DFT results

r2SCAN on HSE06 geometries run on wurtzite AlN (P63mc), C on N's site next to Mg on Al's site, charge +1, spin 1/2, about C1 symmetry, nucleus: N with 4 Al at 1.85 to 1.90 Å, 3.09 Å from the atom with the most spin (remark: this charge is never the stable one) finished: quadrupole coupling eQVzz/h of ¹⁴N = -0.35 MHz, net spin on the atom (in its Voronoi cell) = 0.043 electrons